Simulation summary

RuAl(110) (clean surface), Cl atom (bonded to 2 Al and 2 Ru of the surface) of reacted PCl3 (split into P (on Al and Ru) and 3 × Cl (on Al and Ru)), surface coverage 1.00 nm⁻²
functional: r2SCAN+rVV10
remark: other products may be lower
d_min(Cl_ads–Al_surf): 2.42 Å
Cl-Al bond length to surface (max): 2.50 Å
d_min(Cl_ads–Ru_surf): 2.63 Å
Cl-Ru bond length to surface (max): 2.77 Å
perpendicular height above the outermost heavy atom of the adsorbate-free substrate: 1.8 Å

bare Cu(111), Cl atom (in Al2Cl5; bonded to 2 Al) of reacted Al2Cl6 (split into Al2Cl5 (on Cu) and Cl (on Cu)), coverage 1.14 per nm²
functional: r2SCAN+rVV10
remark: other products may be lower
smallest bond length d(Cl–Al): 2.28 Å
longest Cl-Al bond distance: 2.29 Å
perpendicular height above the outermost heavy atom of the adsorbate-free substrate: 3.7 Å